Computed values

wurtzite GaN [P63mc], Mn on Ga's site next to a vacancy of Ga, charge +1, spin 2, about C1 symmetry, nucleus: N with 3 Ga at 1.93 Å, 3.89 Å from the atom with the most spin | hybrid DFT (HSE06) (remark: a state with opposed spins is lower; the ground state is unsure) | isotropic part of the nitrogen-14 hyperfine tensor 9.27 MHz | ¹⁴N anisotropic hyperfine constant b (A∥ = a + 2b) 9.46 MHz | ¹⁴N nuclear quadrupole coupling constant 4.14 MHz | η_Q 0.05 | N↑ − N↓ in the atom's Voronoi cell 0.836 electrons | s contribution to the site's PAW-sphere spin magnetisation 0.024 electrons
rutile GeO2, defect pair of N at the O position and N at the O position, charge +1, spin 1/2, about C1 symmetry, nucleus: N with 1 N at 1.44 Å and 2 Ge at 1.92 to 1.93 Å, part of the defect and with the most spin | r2SCAN on HSE06 geometries (remark: this charge is never the stable one; in a test radical the isotropic part was over 25% off the all-electron value) | isotropic part of the nitrogen-14 hyperfine tensor 59.0 MHz | ¹⁴N anisotropic hyperfine constant b (A∥ = a + 2b) 37.1 MHz
wurtzite AlN [P63mc], Y on Al's site next to a vacancy of Al, charge -1, spin 1, about Cs symmetry, nucleus: N with 4 Al at 1.88 to 1.89 Å, 2.89 Å from the atom with the most spin, mean of 2 alike | r2SCAN on HSE06 geometries (remark: in a test radical the isotropic part was over 25% off the all-electron value) | isotropic part of the nitrogen-14 hyperfine tensor 1.91 MHz | ¹⁴N anisotropic hyperfine constant b (A∥ = a + 2b) 1.01 MHz
BN [F-43m], Co on B's site, charge +1, spin 1/2, about Cs symmetry, nucleus: N with 4 B at 1.54 to 1.57 Å, 3.97 Å from the atom with the most spin | r2SCAN on HSE06 geometries (remark: in a test radical the isotropic part was over 25% off the all-electron value) | isotropic part of the nitrogen-14 hyperfine tensor 5.17 MHz | ¹⁴N anisotropic hyperfine constant b (A∥ = a + 2b) 1.12 MHz
beta-Si3N4, Hg at the Si position, charge -1, spin 1/2, about Cs symmetry, nucleus: N with 3 Si at 1.73 to 1.74 Å, 2.58 Å from the atom with the most spin | PBEsol on HSE06 geometries | isotropic part of the nitrogen-14 hyperfine tensor 6.47 MHz | ¹⁴N anisotropic hyperfine constant b (A∥ = a + 2b) 4.15 MHz | ¹⁴N nuclear quadrupole coupling constant -1.69 MHz | N↑ − N↓ in the atom's Voronoi cell 0.080 electrons
zircon (ZrSiO4), N at the O position, charge +3, spin 1, about C1 symmetry, nucleus: N with 1 O at 1.29 Å and 2 Zr at 2.54 to 2.89 Å, part of the defect and with the most spin | r2SCAN on HSE06 geometries (remark: this charge is never the stable one; a lower, rearranged state exists; in a test radical the isotropic part was over 25% off the all-electron value) | isotropic part of the nitrogen-14 hyperfine tensor 51.5 MHz | ¹⁴N anisotropic hyperfine constant b (A∥ = a + 2b) -21.9 MHz
sinoite (Si2N2O), Ni at the Si position, charge 0, spin 2, about C1 symmetry, nucleus: N with 2 Si at 1.69 Å and 1 Ni at 1.85 Å, 1.85 Å from the atom with the most spin | DD-PBE0 on HSE06 geometries | isotropic part of the nitrogen-14 hyperfine tensor 10.2 MHz | ¹⁴N anisotropic hyperfine constant b (A∥ = a + 2b) -1.76 MHz | ¹⁴N nuclear quadrupole coupling constant -1.27 MHz | N↑ − N↓ in the atom's Voronoi cell 0.257 electrons
monoclinic HfO2 [P2_1/c], defect pair of Nb at the Hf position and interstitial N, charge +1, spin 1/2, about C1 symmetry, nucleus: N with 1 O at 1.33 Å, 1 Nb at 2.09 Å and 2 Hf at 2.21 to 2.46 Å, part of the defect and with the most spin | PBEsol on HSE06 geometries (remark: this charge is never the stable one) | isotropic part of the nitrogen-14 hyperfine tensor 9.85 MHz | ¹⁴N anisotropic hyperfine constant b (A∥ = a + 2b) 25.1 MHz | N↑ − N↓ in the atom's Voronoi cell 0.481 electrons
m-ZrO2, defect pair of N at the O position and N at the O position, charge +2, spin 1, on the O site with 3 Zr at a mean 2.09 Å and the O site with 3 Zr at a mean 2.09 Å, about C1 symmetry, nucleus: N with 1 N at 1.26 Å and 3 Zr at 2.29 to 2.38 Å, part of the defect, 1.26 Å from the atom with the most spin | r2SCAN on HSE06 geometries (remark: the ground state is unsure; in a test radical the isotropic part was over 25% off the all-electron value) | isotropic part of the nitrogen-14 hyperfine tensor 17.8 MHz | ¹⁴N anisotropic hyperfine constant b (A∥ = a + 2b) -9.50 MHz
bixbyite In2O3 [Ia-3], defect pair of Mg at the In position and N at the O position, charge +1, spin 1/2, on the In site with 6 O at a mean 2.19 Å, about C1 symmetry, nucleus: N with 1 O at 1.37 Å, 2 In at 2.27 to 2.29 Å and 1 Mg at 2.34 Å, part of the defect and with the most spin | r2SCAN on HSE06 geometries (remark: in a test radical the isotropic part was over 25% off the all-electron value) | isotropic part of the nitrogen-14 hyperfine tensor 50.3 MHz | ¹⁴N anisotropic hyperfine constant b (A∥ = a + 2b) 35.0 MHz
HfZrO4 [Pc], F on O's site next to N on O's site, polar orthorhombic phase, Hf and Zr in alternate (001) planes, charge +1, spin 1/2, on the O site with 1 Hf and 2 Zr at a mean 2.11 Å and the O site with 2 Hf and 1 Zr at a mean 2.11 Å, about C1 symmetry, nucleus: N with 2 Hf at 2.11 to 2.17 Å and 1 Zr at 2.22 Å, part of the defect and with the most spin | PBEsol on HSE06 geometries (remark: this charge is never the stable one) | isotropic part of the nitrogen-14 hyperfine tensor 15.5 MHz | ¹⁴N anisotropic hyperfine constant b (A∥ = a + 2b) 33.4 MHz | ¹⁴N nuclear quadrupole coupling constant 5.46 MHz | N↑ − N↓ in the atom's Voronoi cell 0.760 electrons